Simulation summary

Task: estimate the r2SCAN result for Cu substituting for Mg in MgGeAs2 (I-42d) (1 in 8).
Answer: substitution energy 1.9 eV

Q: What does BEEF-vdW give for sulfur substituting for selenium (6-fold site) in ScAgSe2 (R3m, #160) (substitution level 1/14) (remark: doubtful: it includes the strain energy of another functional's geometry)?
A: The substitution energy is -0.3 eV.

Q: What does SevenNet-0 (machine-learned potential) give for zinc substituting for aluminum in AgAlSiS4 (I-4, #82) (substitution level 1/5)?
A: The substitution energy is 1.4 eV.

Q: What does PBEsol give for Te substituting for Ge in alpha-quartz GeO2 (P3121) (1 in 9) (remark: doubtful: two programs disagree under PBEsol)?
A: The substitution energy is 2.8 eV.